DD-r2SCAN run on wurtzite GaN (P63mc), Fe on Ga's site next to interstitial F, net spin 4 μB at charge 0 and 5 μB at charge -1 (remark: the same atoms are lower as another defect; such barriers missed their lab check, and real ones can be far lower) finished: classical capture barrier from the configuration-coordinate curves (electron capture at charge 0) = 1.20 eV, Marcus capture barrier (electron capture at charge 0) = 1.68 eV, Marcus capture barrier (hole capture at charge -1) = 0.08 eV